Task: estimate the ωB97M-V//r²SCAN+rVV10 result for the reaction Zr* + 4 F* + 2 CH4(g) → ZrF2(CH3)2(g) + 2 HF(g) at the added Zr atom (originally bonded to 6 F) on β-ZrF₄(100) plus one ZrF₄ formula unit (1.54 nm² supercell) (remark: r2SCAN+rVV10 missed its lab check on which materials etch).
Answer: overall reaction energy, normalised to the number of atoms removed 6.81 eV

Q: What does r²SCAN+rVV10 give for the reaction Sc* + 3 F* + 3 CH4(g) → Sc vacancy + Sc(CH3)3(g) + 3 HF(g) at a top Sc atom (originally bonded to 5 F) on 5-fold site on the ScF₃(100) surface (1.62 nm² supercell) (remark: this method missed its lab check on which materials etch; the vacancy's form may be peculiar to r2SCAN+rVV10)?
A: The overall reaction energy, normalised to the number of atoms removed is 13.56 eV.

Q: What does HSE06-D3(BJ)//r²SCAN+rVV10 give for the reaction In* + 3 F* + HI(g) → In vacancy + InF2I(g) + HF(g) at a top In atom (originally bonded to 3 O and 3 F) on fluorinated (111) facet of bixbyite In₂O₃ carrying 3.4 F per square nanometre (1.78 nm² supercell) (remark: r2SCAN+rVV10 missed its lab check on which materials etch)?
A: The overall reaction energy, normalised to the number of atoms removed is 5.01 eV.

Task: estimate the rev-vdW-DF2//r²SCAN+rVV10 result for the reaction Zr* + 4 F* + 3 NH3(g) → Zr vacancy + ZrF(NH2)3(g) + 3 HF(g) at a top Zr atom (originally bonded to 6 F) on β-ZrF4(100) (1.54 nm² cell) (remark: r2SCAN+rVV10 missed its lab check on which materials etch).
Answer: overall reaction energy, normalised to the number of atoms removed 6.31 eV

Task: estimate the r²SCAN+rVV10 result for the reaction Zn* + 2 F* + CH3SH(g) → Zn vacancy + ZnF(SCH3)(g) + HF(g) at a top Zn atom (originally bonded to 4 F and 1 O) on fluorinated wurtzite ZnO (101̄0) surface with an F coverage of 11.9 nm⁻² (1.34 nm² supercell) (remark: this method missed its lab check on which materials etch; the surface is metastable, as it has a lower form).
Answer: overall reaction energy, normalised to the number of atoms removed 2.48 eV

Task: estimate the ωB97M-V//r²SCAN+rVV10 result for the reaction Y* + 3 F* + 2 C2H6(g) → Y vacancy + YF(C2H5)2(g) + 2 HF(g) at a top Y atom (originally bonded to 8 F) on YF₃ (010) surface (1.66 nm² supercell) (remark: r2SCAN+rVV10 missed its lab check on which materials etch).
Answer: overall reaction energy, normalised to the number of atoms removed 12.09 eV

Q: What does RPBE//r²SCAN+rVV10 give for the etch reaction Co(s) + 2 Htfac(g) → Co(tfac)2(g) + H2(g) (tfac = trifluoroacetylacetonate) of bulk Co (P63/mmc) (remark: only r2SCAN+rVV10 has a lab check's verdict; another spin state is close in energy)?
A: The overall reaction energy, normalised to the number of atoms removed is 0.78 eV.

Q: What does rev-vdW-DF2//r²SCAN+rVV10 give for the etch reaction NiCl2(s) + 2 C2H6(g) → Ni(C2H5)2(g) + 2 HCl(g) of bulk NiCl₂ crystal (R-3m) (remark: only r2SCAN+rVV10 has a lab check's verdict)?
A: The overall reaction energy, normalised to the number of atoms removed is 4.41 eV.

Task: estimate the rev-vdW-DF2//r²SCAN+rVV10 result for the reaction Ag* + Cl* + Hacac(g) → Ag vacancy + Ag(acac)(g) + HCl(g) at a top Ag atom (originally bonded to 4 Cl) on AgCl (100) surface (1.81 nm² supercell) (remark: r2SCAN+rVV10 missed its lab check on which materials etch; the whole slab distorted, so it may not be the real surface).
Answer: overall reaction energy, normalised to the number of atoms removed 3.11 eV

Q: What does RPBE//r²SCAN+rVV10 give for the reaction La* + 3 F* + HI(g) → La vacancy + LaF2I(g) + HF(g) at a top La atom (originally bonded to 9 F) on LaF3(0001) (1.33 nm² cell) (remark: r2SCAN+rVV10 missed its lab check on which materials etch)?
A: The overall reaction energy, normalised to the number of atoms removed is 3.10 eV.

Task: estimate the RPBE//r²SCAN+rVV10 result for the etch reaction Cu(s) + 2 HCl(g) + PMe3(g) → CuCl2(PMe3)(g) + H2(g) of bulk copper (Fm-3m) (remark: only r2SCAN+rVV10 has a lab check's verdict).
Answer: overall reaction energy, normalised to the number of atoms removed -0.36 eV

Task: estimate the rev-vdW-DF2//r²SCAN+rVV10 result for the etch reaction LaCl3(s) + 3 CH4(g) → La(CH3)3(g) + 3 HCl(g) of bulk LaCl3 (P63/m) (remark: only r2SCAN+rVV10 has a lab check's verdict).
Answer: overall reaction energy, normalised to the number of atoms removed 11.29 eV

Task: estimate the HSE06-D3(BJ)//r²SCAN+rVV10 result for the etch reaction 1/2 Y2O3(s) + 3 HCl(g) + NH3(g) → YCl3(NH3)(g) + 1.5 H2O(g) of bulk Y2O3 (Ia-3) (remark: only r2SCAN+rVV10 has a lab check's verdict).
Answer: overall reaction energy, normalised to the number of atoms removed -0.29 eV

Task: estimate the ωB97M-V//r²SCAN+rVV10 result for the reaction Al* + 3 F* + 2 H2(g) → Al vacancy + AlH2F(g) + 2 HF(g) at a top Al atom (originally bonded to 2 O and 2 F) on amorphous Al2O3 with 7.2 F per nm² (1.11 nm² cell) (remark: r2SCAN+rVV10 missed its lab check on which materials etch; one patch of a glass that a learned potential made; the surface is metastable, as it has a lower form).
Answer: overall reaction energy, normalised to the number of atoms removed 6.42 eV

Q: What does r²SCAN+rVV10 give for the reaction Hf* + 4 F* + HCl(g) → Hf vacancy + HfF3Cl(g) + HF(g) at a top Hf atom (originally bonded to 6 F) on amorphous HfF4 (1.39 nm² cell) (remark: this method missed its lab check on which materials etch; one site of one small amorphous model)?
A: The overall reaction energy, normalised to the number of atoms removed is 3.18 eV.

Task: estimate the ωB97M-V//r²SCAN+rVV10 result for the reaction Hf* + 4 F* + 2 Hhfac(g) → Hf vacancy + HfF2(hfac)2(g) + 2 HF(g) at a top Hf atom (originally bonded to already come out onto the surface, 6.3 Å from its site, and has 6 F) on fluorine-terminated m-HfO₂(1̄11) with a F surface density of 18.3 nm⁻² (surface: rebuilt, cell area: 1.31 nm²) (remark: r2SCAN+rVV10 missed its lab check on which materials etch; the surface has many rebuilt forms, and lower ones may exist; the surface is metastable, as it has a lower form).
Answer: overall reaction energy, normalised to the number of atoms removed 2.31 eV

Q: What does HSE06-D3(BJ)//r²SCAN+rVV10 give for the reaction Mg* + 2 Cl* + 2 PEt3(g) → Mg vacancy + MgCl2(PEt3)2(g) at a top Mg atom (originally bonded to 5 Cl) on MgCl₂ (101̄4) surface (1.56 nm² supercell) (remark: not checked against measurements)?
A: The overall reaction energy, normalised to the number of atoms removed is 0.98 eV.

Q: What does HSE06-D3(BJ)//r²SCAN+rVV10 give for the reaction Mg* + 2 CH3COOH(g) → Mg vacancy holding 2 H + Mg(CH3COO)2(g) at a top Mg atom (originally bonded to 5 O) on bare MgO(100) (1.41 nm² cell) (remark: r2SCAN+rVV10 missed its lab check on which materials etch)?
A: The overall reaction energy, normalised to the number of atoms removed is 0.86 eV.

Q: What does RPBE//r²SCAN+rVV10 give for the reaction Hf* + 4 Cl* + 4 HCOOH(g) → Hf vacancy + Hf(HCOO)4(g) + 4 HCl(g) at a top Hf atom (originally bonded to 4 O and 3 Cl) on chlorinated m-HfO₂(1̄11), Cl areal density 9.2 × 10¹⁴ cm⁻² (1.31 nm² supercell) (remark: r2SCAN+rVV10 missed its lab check on which materials etch; includes the strain of a crowded layer; may include a rearrangement of the surface)?
A: The overall reaction energy, normalised to the number of atoms removed is -1.63 eV.

Q: What does ωB97M-V//r²SCAN+rVV10 give for the reaction Ga* + 3 F* + Ga(NMe2)3(g) → Ga vacancy + GaF2(NMe2)(g) + GaF(NMe2)2(g) at a top Ga atom (originally bonded to 3 F and 2 O) on fluorinated beta-Ga₂O₃(010), 11.6 F/nm² (1.37 nm² supercell) (remark: r2SCAN+rVV10 missed its lab check on which materials etch; the surface is metastable, as it has a lower form)?
A: The overall reaction energy, normalised to the number of atoms removed is 4.42 eV.

Q: What does ωB97M-V//r²SCAN+rVV10 give for the reaction Al* + 3 F* + Hacac(g) → Al vacancy + AlF2(acac)(g) + HF(g) at a top Al atom (originally bonded to 5 F) on α-AlF3(11-20) (1.39 nm² cell) (remark: r2SCAN+rVV10 missed its lab check on which materials etch)?
A: The overall reaction energy, normalised to the number of atoms removed is 2.84 eV.

Task: estimate the ωB97M-V//r²SCAN+rVV10 result for the reaction Ni* + 2 Hhfac(g) → Ni vacancy holding 2 H + Ni(hfac)2(g) at a top Ni atom (originally bonded to 5 O) on clean NiO(100) surface (1.38 nm² supercell) (remark: r2SCAN+rVV10 missed its lab check on which materials etch; a structure isn't fully relaxed; another spin state is close in energy).
Answer: overall reaction energy, normalised to the number of atoms removed 0.21 eV

Q: What does RPBE//r²SCAN+rVV10 give for the etch reaction SnF4(s) + pyridine(g) → SnF4(py)(g) (py = pyridine) of bulk SnF4 (I4/mmm) (remark: only r2SCAN+rVV10 has a lab check's verdict)?
A: The overall reaction energy, normalised to the number of atoms removed is -0.59 eV.

Q: What does r²SCAN+rVV10 give for the etch reaction GaF3(s) + NH3(g) → GaF3(NH3)(g) of bulk GaF3 (R-3c)?
A: The overall reaction energy, normalised to the number of atoms removed is 1.19 eV.